First-principles data

With r²SCAN, we obtain for the Ru(0001)/Ti(0001) coincidence interface with a solute Si atom (one solute atom per 1.01 nm², matched at 16:13 surface cells, rotated by 13.9°, Ti strained by 2.2% and 2.2%) (remark: not checked against measurements; an idealized interface, with no sites tried inside the Ti; a lower structure may exist; the conductor would break within itself first) a free-surface segregation energy from a substitutional site in bulk Ru (negative if bound) (solute on the Ru fracture surface) of -1.22 eV.